{"compound": "a-In-Ga-O (cation ratio In:Ga = 3:1)", "system": "O atom (bonded to 3 In; 3.93 Å from the defect) at interstitial H (charge -1; as a hydroxyl; nearest metals In at 2.5 Å, In at 2.5 Å, In at 2.8 Å, In at 3.0 Å and In at 3.3 Å)", "method": "HSE06 on r2SCAN geometries", "remark": "such values missed their lab check; a learned potential made the glass; it may ionize in a larger cell; metals trap two of the electrons, and in HSE06 such forms are almost never as stable as charge +1; includes a lasting rearrangement of the glass", "¹⁷O quadrupolar coupling constant C_Q [MHz]": 4.23}